r²SCAN+rVV10 gives H2O adsorbed on a full inhibitor layer of aniline (bound by aniline → C6H6N* + ½ H2; 4.5 per nm²) on bare TiN(100) (1.78 nm² cell) a Δμ$_{z}$ of the cell on adsorption, with z along the outward normal and positive meaning positive end outward of 0.03 e Å, a Δφ on adsorption of -0.03 eV, a vibrational zero-point term in the adsorption energy of 0.11 eV and a ΔS$_{ads}$ (harmonic, 250 °C, 1 bar) of -162 J/(mol K).

r2SCAN meta-GGA gives Si dangling bond back-bonded to two N and one O near the Si$_{2}$N$_{2}$O/Si(001) interface (3.5 Å into the amorphous Si2N2O from interface 1) (remark: one site in one model; the same calculation in HSE06 missed its lab check) a defect effective U parameter centered on charge state 0 of 1.93 eV.

r²SCAN ΔSCF gives the P–vacancy complex (P$_\text{Si}$–V$_\text{Si}$) in low quartz (silicon dioxide) (charge -3, atom: O with 1 P at 1.46 Å, 1.5 Å from the defect) (remark: such values missed their lab check; an unsure alignment) an O 1s core-level shift (CLS) referenced to the ideal bulk crystal of -3.66 eV and an initial-state O 1s binding-energy shift with respect to the pristine crystal of -3.41 eV.

r²SCAN+rVV10 gives the reaction Cl* + H* → HCl(g) (recombinative desorption) at the two atoms of one dimer (Si-Cl and Si-H) on otherwise bare Si(001)-(2×1) (2.36 nm² cell) a change in zero-point energy on reaction to the separated products of -0.08 eV.